Be3ZnSSe3 (R3m) was studied in GGA-PBE, where its hole effective mass mh* harmonically averaged over directions equals 0.402 mₑ, its arithmetic mean of the Voigt and Reuss shear moduli equals 46.16 GPa, its Young's modulus (Voigt–Reuss–Hill average) equals 114.6 GPa, its elastic constant C11 equals 141.9 GPa and its elastic constant C12 equals 42.56 GPa.